Simulation summary

formula & space group & method & plasma frequency [eV] & root mean square (RMS) electron velocity on the Fermi surface [×10⁵ m/s] & bulk resistivity × electron mean free path [×10⁻¹⁶ Ω m²] & minimum plasma frequency [eV] & maximum plasma frequency [eV] & ρλ product along the best axis [×10⁻¹⁶ Ω m²] \\
\hline
AlAg$_2$Mg & P4/mmm & r2SCAN & 7.25 & 13.0 & 12.6 & 6.57 & 7.57 & 11.7 \\
ScMgZn2 & P63/mmc & r2SCAN & 3.62 & 5.19 & 21.1 & 2.99 & 4.64 & 14.1 \\
MnRh3Zn2 & Cmmm & r2SCAN & 3.24 & 3.38 & 17.8 & 2.92 & 3.74 & 13.9 \\
In$_4$RhCoSr$_2$ & Amm2 & r2SCAN & 3.71 & 5.15 & 19.7 & 3.10 & 4.40 & 13.7 \\